First-principles data

| formula | space group | system | theory | remark | electron affinity [eV] | observed |
|---|---|---|---|---|---|---|
| 3R-MoS2 | R3m | sheet, 4 layers | PBE+D3(BJ) | doubtful | 4.41 | MoS2 (P63/mmc): electron affinity 4 eV |
| LaSbOSe2 | P4/nmm | (100) surface, 4.1 Å film | GGA-PBE | - | 4.45 | - |
| Pb2SSe(110) surface | P2/m | 7.4 Å thick layer | GGA-PBEsol | - | 4.24 | - |
| MoSTe | Cm | sheet, 3 layers | HSE06@PBE | doubtful | 3.67 | - |